According to DFT (LDA), a parallel bilayer of H-MoTe2 in AbA BcB stacking (sites lettered from the bottom, anions in capitals, doped by two symmetric gates, carriers at 300 K, atoms held fixed) (remark: not checked against measurements; rough if the carriers fill a light pocket) has a Fermi level minus the valence band maximum with 3×10¹³ holes per cm² of 16 meV, a Fermi level minus the valence band maximum with 1×10¹³ holes per cm² of 50 meV, a Fermi level minus the valence band maximum with 0.3×10¹³ holes per cm² of 82 meV, a Fermi level minus the conduction band minimum with 0.3×10¹³ electrons per cm² of -78 meV, a Fermi level minus the conduction band minimum with 1×10¹³ electrons per cm² of -45 meV and a Fermi level minus the conduction band minimum with 3×10¹³ electrons per cm² of -10 meV.